Calculated properties

1. amorphous form of InGaZnO₄, O atom (bonded to 2 In and 1 Ga; 3.86 Å from the defect) at interstitial H (charge +1; as a hydroxyl; nearest metals In at 2.6 Å, In at 2.7 Å, Ga at 3.0 Å, Ga at 3.0 Å and Zn at 3.4 Å): r2SCAN (remark: such values missed their lab check; a learned potential made the glass) ¹⁷O quadrupolar coupling constant C_Q 5.40 MHz, asymmetry parameter η of the electric field gradient tensor 0.26